Crystal, Space group, Method, Remark, Formation energy referenced to the P-3m1 phases of SnHgS2 and SnPbS2 [meV atom⁻¹]
Sn3Hg2PbS6, "P-31m, #162", LDA, doubtful: the cell and its end members may not have kept one structure, 14.78